Simulation summary

hybrid DFT (HSE06) run on TiNi2 [Fd-3m], +1.6% [001] uniaxial strain finished: atomic volume = 12.3 Å^3/atom
PET-MAD-S 1.6 (machine-learned potential) run on MgZrZn [P4/nmm], (001) in-plane biaxial strain of +2.4% finished: frequency of the lowest Γ-point optical mode (negative values denote imaginary frequencies) = 88.18 cm⁻¹
hybrid DFT (HSE06) run on Cs2Li2Cd2Te3Se [C2] finished: computed min. direct gap = 2.375 eV
DFT (r2SCAN) run on AlBN2 [R3m], +1.5% uniaxial strain along [0001] (remark: without LO-TO splitting) finished: maximum zone-center phonon frequency (no LO-TO splitting) = 1139 cm⁻¹
SevenNet-l3i5 (machine-learned potential) run on Mg3ZnGe2O8 [R-3m] finished: atomic volume = 10.5 Å^3/atom
DFT-PBEsol run on Ni2GaAl [P4/mmm] finished: formation energy from the elements = -0.56 eV per atom
PET-OMAD-S (machine-learned potential) run on GaAl2N3 [I4/mmm], (001)-plane biaxial strain: +1.6%, cell clamped out of plane finished: energy relative to the unstrained structure = 7.432 meV atom⁻¹, average in-plane stress (tensile positive) = 8.154 GPa
DFT (r2SCAN) run on silver indium ditelluride (AgInTe2) [I-42d], (100) in-plane biaxial strain of -0.8% finished: energy relative to the unstrained structure = 0.559 meV atom⁻¹, average in-plane stress (tensile positive) = -0.333 GPa
DFT (r2SCAN) run on CaTiCu2 [P4/mmm] finished: D_calc = 5.074 g/cm³, mean nearest-neighbour distance = 2.735 Å, cell parameter a = 3.215 Å, c = 6.808 Å, mean bond length between the Cu site and its 5 nearest neighbours = 2.620 Å
MS1 run on Au2Pt [Immm] finished: density of electronic states g(E) within roughly 0.2 eV on either side of the Fermi level = 0.415 states/eV per atom, ⟨vF⟩ = 7.786 10⁵ m/s, direction-averaged ωp = 6.862 eV, orientationally averaged ρλ figure of merit = 9.340 10⁻¹⁶ Ω m²
PET-MAD-S 1.6+D3(BJ) (machine-learned potential) run on CsK3RbF5 [Cm] finished: bulk modulus K = 33 GPa
DFT (LDA) run on titanium (Ti) [P6/mmm] finished: density of electronic states g(E) within roughly 0.4 eV on either side of the Fermi level = 1.127 states/eV per atom
DFT (LDA) run on Ni2RhAl [P4/mmm], in the Pt2RhAl lattice finished: computed bandgap energy = 0.00 eV
AM05 run on barium fluorotitanate (BaTiF6) [Fm-3m] (remark: doubtful: it includes the strain energy of another functional's geometry) finished: formation energy from the elements = -3.60 eV per atom
DFT-PBEsol run on YGaF6 [Fm-3m], (001) in-plane biaxial strain of +1% (remark: without LO-TO splitting) finished: maximum zone-center phonon frequency (no LO-TO splitting) = 620 cm⁻¹
DFT (r2SCAN) run on ZnCdSn2P3As [P1], (001)-plane biaxial strain: +2%, cell clamped out of plane (remark: without LO-TO splitting) finished: maximum zone-center phonon frequency (no LO-TO splitting) = 326 cm⁻¹
LAK run on Ti3GaN [Pm-3m] finished: density of electronic states g(E) within roughly 0.4 eV on either side of the Fermi level = 1.072 states/eV per atom
DFT (r2SCAN) run on Sc4GaAs5 [Imm2] finished: effective mass of electrons = 1.68 m_0
DFT-PBEsol run on Ba2Au3Pb [Pmm2] (remark: without LO-TO splitting) finished: maximum zone-center phonon frequency (no LO-TO splitting) = 127 cm⁻¹
hybrid DFT (HSE06) run on Ag3SbO4 [P-43n], +2% uniaxial strain along [110] finished: atomic volume = 15.9 Å^3/atom
DFT (r2SCAN) run on InAl2As2Bi [Pm], in the InAl2As2Sb lattice finished: mean nearest-neighbour distance = 2.532 Å, mean bond length between the Bi site and its 4 nearest neighbours = 2.744 Å
PET-OMat-S (machine-learned potential) run on CaIrGe3 [I4mm] finished: Voigt–Reuss–Hill shear modulus = 22.16 GPa, VRH-averaged elastic modulus E = 61.28 GPa, c11 = 105.2 GPa, c12 = 72.23 GPa, c13 = 77.05 GPa, c33 = 125.4 GPa
optB88-vdW run on Li2LaAlO4 [I-42m] finished: atomic volume = 11.5 Å^3/atom
DFT-PBEsol run on Ba2CdC3N6 [C2/m] finished: total (electronic + ionic) dielectric constant = 11.1